First-principles data

NaHClBr [Cm, No. 8]
functional: DFT (PBEsol)
m_e*: 0.40 m_0

Na4GaI5 (sodium gallium iodide) [C2/m, No. 12]
functional: N12
m_e*: 0.61 m_0

K3RbLi4Te4 (potassium rubidium lithium telluride) [I4mm, No. 107]
functional: DFT (PBEsol)
m_e*: 0.24 m_0

KGaH2 (potassium gallium hydride) [Cmcm, No. 63]
functional: WC
m_e*: 0.13 m_0